Calculated properties

At the r2SCAN+rVV10 level, the (2 0 -1) surface of GeSc2Te4 [C2/m] (Te-terminated, with Sc beneath, from the bulk band edges) shows an ionization energy of 4.94 eV.
According to r²SCAN, the (110) surface of NaGe3P3 [Pmc21] (ending in P over Na, from the bulk band edges) has an ionization energy of 4.84 eV.
According to HSE, the (010) surface of NaLa2OsO6 [P21/c] (ending in O over O, from the bulk band edges) has an ionization energy of 5.57 eV.
At the r²SCAN level, the (100) surface of LiSrN [P42/mmc] (ending in half a plane of Li2N over Sr2N, from the bulk band edges) shows an ionization energy of 2.73 eV.